Simulation summary

| compound | symmetry | case | theory | remark | result |
|---|---|---|---|---|---|
| Cu2Al3 | P-3m1 | Al on Cu's site paired with one Cu vacancy | RPBE | not checked against measurements | binding energy (positive if they attract) (Cu vacancy and Al on Cu's site) 0.17 eV |
| hydroxylated monoclinic ZrO₂(1̄11) with 4.5 bridging OH nm⁻² | - | reaction O-H* + MoO2Cl2 → O-MoO2Cl* + HCl at a full inhibitor layer of acetylacetone (enol) (bound by Hacac + OH* → C5H7O2* + H2O; 3.0 per nm²), supercell area 1.33 nm², p_gas = 10 Pa | transition-state theory on r²SCAN+rVV10 | not checked against measurements; with estimated vibrations | log10 of the net rate per site in s⁻¹, ignoring competing reactions (250 °C) -3.9; log10 of the net rate per site in s⁻¹, ignoring competing reactions (400 °C) -3.4; log10 of the net rate per site in s⁻¹, ignoring competing reactions (550 °C) -3.0 |
| OH-terminated amorphous SiO₂ (4.1 OH nm⁻²) | - | reaction [C2H3O2]* + Hf(MeCp)2Me2 → Me* + [C2H3O2]Hf(MeCp)2Me (Hf(MeCp)2Me2 = dimethylbis(methylcyclopentadienyl)hafnium) at a full inhibitor layer of acetic acid (bound by AcOH + OH* → C2H3O2* + H2O; 3.4 per nm²), 1.45 nm² supercell | ωB97M-V//r²SCAN+rVV10 | not checked against measurements; one patch of a glass that a learned potential made; the slab has a lower form | reaction energy (from the separated reactants to the adsorbed products) -1.48 eV |
| substitutional nitrogen impurity (N_O) in an amorphous oxide of Ga and Zn in the atomic ratio 1:2 | - | oxygen position formerly bound to gallium (1.87 Å) and zinc (1.99, 2.20, 2.21 Å), electron chemical potential at the CBM, atomic references ½N₂ and ½O₂ | HISS | a learned potential made the glass; not checked against measurements, and a related check on crystals missed; a single hole may be bound too weakly; one site in one model | formation energy (charge 0) 4.31 eV |
| the reaction cyclo[C(CH2)CCHCHCH]* → cyclo[C(CH)CCHCHCH]* + H* on Pt(111) | - | - | rev-vdW-DF2 | - | C-H distance in the transition state (breaking bond) 1.54 Å; magnitude of the transition state's imaginary frequency (rigid slab) 766 cm-1; net Bader charge on the adsorbate in the transition state -0.09 e; zero-point correction to the forward barrier -0.15 eV |
| polar orthorhombic (Pca21) Hf0.5Zr0.5O2 with Yb on 18.8% of the cation sites and compensating vacancies on 4.69% of the O sites | - | stress-free, one quasi-random Hf13Zr13Yb6O61 cell | DFT (LDA) | not checked against measurements; the polar phase is strongly distorted | mean optical permittivity 5.08 |
| CCCCHO* → CCCCO* + H* on Ru(101̄1) | - | - | harmonic transition-state theory on RPBE//rev-vdW-DF2 | - | log10 of the forward rate constant in s⁻¹ (200 °C) 7.4; log10 of the forward rate constant in s⁻¹ (300 °C) 8.4; log10 of the forward rate constant in s⁻¹ (400 °C) 9.2; log10 of the backward rate constant in s⁻¹ (300 °C, per site at unit coverages) 7.2 |
| an O vacancy with added N near the interface of amorphous HfO2 on amorphous In3GaZn2O8 | - | 0.5 Å into the amorphous In3GaZn2O8 from interface 2 | TASK | one site in one model; the glass itself may hold the carrier; includes a wider rearrangement of the stack; the same calculation in HSE06 missed its lab check | transition level above valence band of amorphous In3GaZn2O8 (+3/+2) 0.53 eV; transition level above valence band of amorphous In3GaZn2O8 (+2/+1) 0.32 eV; transition level above valence band of amorphous In3GaZn2O8 (+1/-1) 1.18 eV |